First-principles data

formula  space group  case  functional  surface energy [J/m2]
Nd-Pt-In compound NdPt<sub>2</sub>In<sub>7</sub>  I4/mmm  (103) surface  r2SCAN+rVV10  1.16
lithium calcium phosphide (LiCaP)  Pnma  (013) surface  r2SCAN meta-GGA  0.94
Eu-Pd-Hg compound EuPdHg<sub>2</sub>  Cmcm  (001) surface  r2SCAN+rVV10  1.05
Fe-Co-Al compound FeCo<sub>3</sub>Al<sub>2</sub>  P-3m1  (10-12) surface  r2SCAN meta-GGA  2.39